Ta2CN [Cmc21], O substituting for N (O(N)), site fraction 1/8 by HSE06 (remark: doubtful: it includes the strain energy of another functional's geometry) -> substitution energy -1.84 eV
Ga3In3As2Sb4 [P3m1], neutral interstitial In (In(i)), 36-atom host supercell, chemical potentials taken from the elemental phases by r2SCAN+D4 (remark: doubtful) -> defect formation energy 1.75 eV
In2Ir2O7 [Fd-3m] by LDA -> density of states within about 0.4 eV of the Fermi level 0.630 states/eV per atom
BaPt2Cu2Au [Cccm] by r2SCAN+SOC -> energy of formation -0.36 eV per atom